Calculated properties

With PBEsol+DMFT, we obtain for Al1 Mo1 Pt2 (space group P4/mmm) a largest screened d-shell local moment in the paramagnetic phase of 0.195 Bohr magnetons, an instantaneous d-shell moment (maximum over sites) of 1.802 Bohr magnetons and a mass enhancement factor of 1.092.
With PBEsol+DMFT, we obtain for MoAlB4 (space group P6/mmm) a largest screened d-shell local moment in the paramagnetic phase of 0.144 Bohr magnetons, an instantaneous d-shell moment (maximum over sites) of 1.718 Bohr magnetons and a mass enhancement factor of 1.087.
With PBEsol+DMFT, we obtain for Mo1 Te4 V1 (space group P-6m2) a largest screened d-shell local moment in the paramagnetic phase of 0.811 Bohr magnetons, an instantaneous d-shell moment (maximum over sites) of 2.026 Bohr magnetons and a mass enhancement factor of 1.808.
With PBEsol+DMFT, we obtain for In3 Rh2 Zr3 (space group P-62m) a largest screened d-shell local moment in the paramagnetic phase of 0.033 Bohr magnetons, an instantaneous d-shell moment (maximum over sites) of 1.230 Bohr magnetons and a mass enhancement factor of 1.026.
Calculations on In1 Ni2 Pd1 Sb1 (space group P3m1) with PBEsol+DMFT yield a largest screened d-shell local moment in the paramagnetic phase of 0.086 Bohr magnetons, an instantaneous d-shell moment (maximum over sites) of 0.979 Bohr magnetons and a mass enhancement factor of 1.266.
With PBEsol+DMFT, we obtain for MnIrO3 (space group R-3) (remark: not the ground state) a largest screened d-shell local moment in the paramagnetic phase of 4.629 Bohr magnetons and an instantaneous d-shell moment (maximum over sites) of 4.674 Bohr magnetons.
With PBEsol+DMFT, we obtain for Ir3 V1 (space group Pm-3m) a largest screened d-shell local moment in the paramagnetic phase of 0.133 Bohr magnetons, an instantaneous d-shell moment (maximum over sites) of 1.816 Bohr magnetons and a mass enhancement factor of 1.091.
Calculations on C54 TiSi2 (space group Fddd) with PBEsol+DMFT yield a largest screened d-shell local moment in the paramagnetic phase of 0.070 Bohr magnetons, an instantaneous d-shell moment (maximum over sites) of 1.639 Bohr magnetons and a mass enhancement factor of 1.098.